Computed values

Formula, System, Theory, M_tot(with vacancy) − M_tot(pristine) [μ_B]
wolframite-type manganese(II) molybdate, neutral missing Mo atom, r2SCAN, 0.00